First-principles data

Calculations on Hf2CSb (R-3m, #166) (constrained to the Ti2CSb lattice) with DFT-LDA yield a D(E) averaged from about 0.2 eV below to about 0.2 eV above EF of 0.499 states/eV per atom and an avg. Fermi velocity vF of 5.516 10⁵ m/s.
Calculations on Pd (Fm-3m) (+3.6% uniaxial strain along [110]) with DFT-LDA yield a D(E) averaged from about 0.2 eV below to about 0.2 eV above EF of 2.069 states/eV per atom, an avg. Fermi velocity vF of 3.101 10⁵ m/s, a ħω_p (directional average) of 7.753 eV, a directionally averaged resistivity–mean free path product of 3.928 10⁻¹⁶ Ω m², a strain energy per atom of 6.522 meV per atom and a uniaxial stress (+ tensile, − compressive) of 3.408 GPa. When unstrained Pd (Fm-3m) is measured, the plasma energy is 5.67 eV (from infrared Drude fit, optical).